First-principles data

* Li4HgAs2 (space group Ima2): r²SCAN E$_{f}$ -0.59 eV/atom
* TiVSb (space group P63/mmc), no spin: r²SCAN E$_{f}$ -0.14 eV/atom
* VIrSr$_{2}$O$_{6}$ (space group C2/m): r²SCAN E$_{f}$ -2.46 eV/atom
* VO$_{2}$ (space group Pbca): HSE06 E$_{f}$ -2.58 eV/atom; vs measured: V2O4 (P21/c): formation enthalpy -342 kcal/mol (298 K)